fluorite-type CoSi2 in Fm-3m, +6.75% shear strain between [110] and [001]
functional: PBE
density of states within about 0.2 eV of the Fermi energy: 0.362 states/eV per atom
mean Fermi velocity ⟨v<sub>F</sub>⟩: 6.970 10⁵ m/s
strain energy E<sub>s</sub>: 16.34 meV/atom
stress in shear: 5.804 GPa

Cs<sub>3</sub>F<sub>9</sub>Fe<sub>2</sub> in P6<sub>3</sub>/mmc, hexagonal
functional: PBE+U
ΔE<sub>f</sub>: -2.90 eV atom⁻¹